DFT results

PBEsol run on (0 1 0) monoclinic Hf2Ti3Ge4 surface (P21/c, no. 14), 13.7 Å film finished: work function Φ = 3.51 eV
r²SCAN run on BaAu2GaSi (P4/nmm), (100) surface, 6.8 Å film finished: work function Φ = 3.43 eV
HSE06 run on ZnIn5Ga4 (C2/m), (100) surface, 8.4 Å film finished: work function Φ = 4.00 eV
PBEsol run on (11-20) NiAs-type TiS surface, 4.8 Å film finished: work function Φ = 3.72 eV